Simulation summary

gas-phase ion-pair production with cation rearrangement (e⁻ + RuH₃ → RuH₂⁺ + H⁻ + e⁻) was studied in B2GP-PLYP-D3(BJ)//ωB97X-D3(BJ) (remark: not checked against measurements), where its thermochemical onset at 0 K equals 9.29 eV. the gas-phase dissociative electron attachment e⁻ + SnMe(OH)3 → SnMe(OH)2⁻ + OH was studied in PBE0-D3(BJ)//ωB97X-D3(BJ) (remark: not checked against measurements), where its thermochemical onset at 0 K equals 1.61 eV. Within B2GP-PLYP-D3(BJ)//ωB97X-D3(BJ), the gas-phase dissociative electron attachment e⁻ + RhCp(CO)(py) → RhCp(CO)⁻ + pyridine (py: pyridine) (remark: not checked against measurements) is found to have a thermochemical onset at 0 K of 0.01 eV. Within ωB97M-V//ωB97X-D3(BJ), the gas-phase ion-pair formation e⁻ + ZnH(OiPr) → Zn(OiPr)⁺ + H⁻ + e⁻ (remark: not checked against measurements) is found to have a thermochemical onset at 0 K of 10.77 eV. Within PBE0-D3(BJ)//ωB97X-D3(BJ), the gas-phase dissociative ionization e⁻ + ZrCl3(OMe) → ZrCl3⁺ + OCH3 + 2 e⁻ (remark: not checked against measurements) is found to have a thermochemical onset at 0 K of 12.63 eV. the gas-phase dissociative ionization e⁻ + SnMe2(vinyl) → SnMe2 + C2H3⁺ + 2 e⁻ was studied in ωB97M-V//ωB97X-D3(BJ) (remark: not checked against measurements), where its thermochemical onset at 0 K equals 10.46 eV. Within CCSD(T)//ωB97X-D3(BJ), the gas-phase dissociative ionization e⁻ + SiMe3I → SiMe3 + I⁺ + 2 e⁻ (remark: not checked against measurements) is found to have a thermochemical onset at 0 K of 13.73 eV. Within CCSD(T)//ωB97X-D3(BJ), the gas-phase ion-pair dissociation e⁻ + CH₂FCl → CH₂F⁺ + Cl⁻ + e⁻ (remark: not checked against measurements) is found to have a thermochemical onset at 0 K of 9.04 eV.